Simulation summary

At the transition-state theory on r²SCAN+rVV10 level, the reaction O-H* + Hf(MeCp)2Me(OMe) → O-Hf(MeCp)2Me* + MeOH (Hf(MeCp)2Me(OMe) = methoxo(methyl)bis(methylcyclopentadienyl)hafnium) at a full inhibitor layer of ethanol (bound by EtOH + OH* → C2H5O* + H2O; 5.9 per nm²) on amorphous HfO2 with 6.7 OH per nm² (1.19 nm² cell, gas at 10 Pa) (remark: not checked against measurements; a surface atom is drawn up, over an unknown barrier; one patch of a glass that a learned potential made; the separated products may be too high; with estimated vibrations) shows an Arrhenius activation energy for desorption of the gaseous product at 250 °C of 0.38 eV, a log10 of the prefactor of desorption of the gaseous product in s⁻¹ at 250 °C of 15.7 and a base-10 logarithm of the product desorption rate constant in s⁻¹ at 250 °C of 12.0.